crystal & symmetry & functional & remark & formation enthalpy [eV/atom] \\
\hline
PtPdLa₂Ge₂N₂ & P4̄m2, #115 & HSE & doubtful: it includes the strain energy of another functional's geometry & -1.1 \\
TiZrFr₈Te₈ & Amm2, #38 & r²SCAN & - & -1.2 \\